La2Pt6Au in R-3m / r²SCAN / modulus of rigidity: 57 GPa / E: 154 GPa
Ba₂Cd(BO₃)₂ in C2/m / r²SCAN / modulus of rigidity: 36 GPa / E: 95 GPa